First-principles data

## HfWS3Se (P3m1, no. 156)
rVV10 results
density of states within about 0.2 eV of the Fermi level: 0.277 states/eV per atom
shear modulus (Hill average): 29.93 GPa
Young's modulus (Hill average): 72.87 GPa
elastic constant C11: 138.8 GPa
elastic constant C12: 22.68 GPa
elastic constant C13: 14.17 GPa

## Pt3Mg2Ca (P4/mmm, no. 123)
HSE12 results
lowest optical phonon at the zone centre (negative if imaginary): 61.80 cm⁻¹

## BSiAsN4 (R3)
AFQMC results
cohesive energy: 5.244 eV/atom

## Y2B (R-3m, no. 166)
PBEsol+SOC results
density of states within about 0.2 eV of the Fermi level: 1.764 states/eV per atom

## Ca4AsTe2Cl (I4/mmm, no. 139)
PET-OMAD-S (machine-learned potential) results
lowest optical phonon at the zone centre (negative if imaginary): 30.14 cm⁻¹

## Cs4BeBi2 (R-3m)
HSE06 results
formation energy: -0.36 eV per atom

## InAuNi (F-43m, no. 216)
PET-OMat-S (machine-learned potential) results
shear modulus (Hill average): 19.98 GPa
Young's modulus (Hill average): 56.20 GPa
elastic constant C11: 128.2 GPa
elastic constant C12: 86.16 GPa
elastic constant C44: 19.30 GPa
Poisson's ratio (Hill average): 0.406

## MgTi2 (Cmcm, no. 63)
PET-MAD-S 1.6 (machine-learned potential) results
volume: 18.4 Å³ per atom

## As2Sb2S3Te3 (R-3m)
rVV10 results
volume: 26.9 Å³ per atom

## BeCa3N2O (P4/mmm, no. 123)
mTASK results
hole mass (harmonic mean over directions): 0.800 m_e

## Co6SiGe (Fm-3m)
BLYP results
remark: doubtful: it includes the strain energy of another functional's geometry
formation energy: 0.02 eV per atom

## AlMo6Ge (Pm-3, no. 200)
r2SCAN results
transverse speed of sound in a polycrystal: 3.770 km/s
elastic Debye temperature: 505.4 K

## InRh7 (Fm-3m, no. 225)
r2SCAN+rVV10 results
volume: 14.2 Å³ per atom

## CuV5 (Cmmm, no. 65)
r2SCAN results
remark: without LO-TO splitting
highest zone-center phonon frequency: 279 cm⁻¹

## Mo2TiTa (Cmmm, no. 65), in the TaWMo2 lattice
HSE06 results
density of states within about 0.2 eV of the Fermi level: 0.899 states/eV per atom
mean Fermi velocity: 4.129 10⁵ m/s

## Bi4MgO8 (P-1, no. 2), +2% biaxial strain in (001), no Poisson relaxation
PBEsol results
energy relative to the unstrained cell: 7.834 meV/atom
mean in-plane stress, positive in tension: 3.933 GPa

## Al3GaN3As (Pm, no. 6)
HSE06 results
volume: 13.1 Å³ per atom

## Cu2BeBr4 (I-42m, no. 121)
HSE06 results
computed band gap: 3.62 eV

## LuInS2 (R3m)
r2SCAN results
hole mass (harmonic mean over directions): 0.327 m_e

## Al3CuTi2W2 (P4mm, no. 99)
PET-MAD-S 1.6 (machine-learned potential) results
lowest optical phonon at the zone centre (negative if imaginary): 105.4 cm⁻¹

## GaAlZn4Y6 (C2/m, no. 12)
r2SCAN results
formation energy: -0.47 eV per atom

## InAlS2 (R-3m, no. 166)
MACE-MPA-0 (machine-learned potential) results
shear modulus (Hill average): 15.39 GPa
Young's modulus (Hill average): 42.02 GPa
elastic constant C11: 105.8 GPa
elastic constant C12: 41.65 GPa
elastic constant C13: 19.79 GPa
elastic constant C33: 96.14 GPa

## ZnPt2Ag (I-4m2, no. 119)
PBEsol results
density of states within about 0.2 eV of the Fermi level: 0.558 states/eV per atom
mean Fermi velocity: 4.559 10⁵ m/s
shear modulus (Hill average): 45.38 GPa
Young's modulus (Hill average): 126.3 GPa
elastic constant C11: 222.9 GPa
elastic constant C12: 173.9 GPa

## TaNb3AsP3 (Cm)
SOGGA results
computed band gap: 0.00 eV